{"formula": "gaseous Sb4", "case": "name: tetraantimony", "xc": "binary-encounter-Bethe (BEB) theory on G0W0 levels//ωB97X-D3(BJ)", "remark": "not checked against measurements", "electron energy at which the ionization cross section peaks [eV]": 44}
{"formula": "Zn2SnO4 (P4122) with Zr on 6.25% of the Zn sites (1.5×10²¹ cm⁻³)", "case": "periodic array of neutral dopants, site beside 6 O, at the undoped r2SCAN lattice, site symmetry 2, no spin-orbit coupling", "xc": "DFT (r2SCAN)", "remark": "the same calculation in HSE06 missed its lab check; another form is close in energy, and other methods may prefer it", "calculated bandgap shift of the undoped host with the same number of added electrons and a uniform compensating background [eV]": -0.042, "absorption-edge blueshift for the pristine host with as many added electrons and a uniform compensating background [eV]": 1.892, "optical mass m_opt with the donors replaced by host atoms and jellium at the same free-electron count [mₑ]": 0.586, "unscreened Drude plasma energy with the dopants replaced by jellium at the same free-electron density [eV]": 2.70}
{"formula": "atomic S adsorbate on the Ti(0001) slab", "case": "1.9 S atoms/nm², most stable site", "xc": "RPBE on rescaled rev-vdW-DF2 geometries", "remark": "the same calculation in rev-vdW-DF2 missed its lab check on pure metals; magnetic, but relaxed without spin", "adsorption energy of S relative to H2S(g) − H2(g) (negative = exothermic) [eV]": -2.98}
{"formula": "β-trisilicon tetranitride", "sg": "P6_3/m", "case": "Ti_{Si}–C_{Si} complex, charge -3, spin 1/2, about C1 symmetry, nucleus: Si with 4 N at 1.70 to 1.76 Å, 2.95 Å from the atom with the most spin", "xc": "r²SCAN on HSE06 geometries", "remark": "the isotropic part lacks core polarization", "A_iso(²⁹Si) [MHz]": -7.35, "A_dip(²⁹Si) (A∥ = A_iso + 2A_dip) [MHz]": -0.94}
{"formula": "reaction Co(acac)3* → Co(CH3C(O)CHC(CH2)O)(acac)2* + H* on Co/Si-terminated CoSi(100) precovered with 5.1 Cl per nm²", "case": "1.56 nm² cell, acac: acetylacetonate", "xc": "rev-vdW-DF2", "C-H bond length in the transition state (breaking bond) [Å]": 1.61, "imaginary frequency of the transition state (magnitude, rigid slab) [1/cm]": 869, "net QTAIM charge on the adsorbate in the transition state [e]": -0.77, "ZPVE correction to the forward barrier height [eV]": -0.16}
{"formula": "one Re atom on free-standing monolayer 1H-MoTe2 with one Mo vacancy", "xc": "RPBE on r²SCAN+rVV10 geometries", "remark": "not checked against measurements; a trap on the path costs more to leave; leaving the opening costs more", "out-of-plane migration barrier through the layer from the landing site [eV]": 0.42}
{"formula": "reaction Ru(cymene)(tmm)* → Ru(tmm)* + cymene* on Ru(0001) precovered with 5.0 H per nm²", "case": "1.59 nm² cell, cymene: p-cymene, tmm: trimethylenemethane", "xc": "r²SCAN+rVV10//rev-vdW-DF2", "remark": "the same calculation in rev-vdW-DF2 missed its lab check on clean surfaces' barriers; the search may have missed a lower arrangement of the layer; the saddle is mainly another motion than the bond's breaking; the clean surface's value is doubtful", "change in transition-state energy from the clean surface, with both energies relative to the gas [eV]": 0.20}
{"formula": "cyclo[CH(SiH3)CHCHCHCH] adsorbed on Mo/Si-terminated tetragonal MoSi2(110)", "xc": "detailed balance with unit sticking on rev-vdW-DF2", "remark": "this method missed its lab check on binding energies; some starts fell apart, so it may be short-lived", "log10 k_des (s⁻¹) at 200 °C": -6.6, "log10 k_des (s⁻¹) at 300 °C": -2.0, "log10 k_des (s⁻¹) at 400 °C": 1.2}